Computed values

[TiO(SO4)(H2O)4](aq), distorted octahedral, singlet, ligand bound by 1 sulfuryl O; ligand, in any protonation state: sulfate | B3LYP-D4/C-PCM with no outer waters | bond length from Ti to the ligand's sulfuryl O: 1.952 Å | bond length R(Ti–O_oxo): 1.632 angstrom | shortest titanium–water bond length: 2.084 angstrom | longest Ti–O(H2O) bond: 2.354 angstrom